Simulation summary

La$_2$MoO$_6$ (space group I4$_1$/acd, No. 142), vanadium dopant on a molybdenum site, 1 in 4 by DFT (PBEsol) -> total magnetic moment per cell 0.999 μ_B, maximum local spin moment 0.077 μ_B
Ti$_3$NbC$_2$N$_2$ (space group R3m, No. 160) by PET-MAD-S 1.6 (machine-learned potential) -> volume per atom 10 Å3/atom